bixbyite In2O3 (Ia-3, No. 206), N_O–N_O center, charge state +3, total spin 1/2, approximate point group C1
functional: DD-PBE0 on HSE06 geometries
N↑ − N↓ summed over all In atoms: 0.07 electrons
N↑ − N↓ summed over all N atoms: 0.84 electrons
N↑ − N↓ summed over all O atoms: 0.09 electrons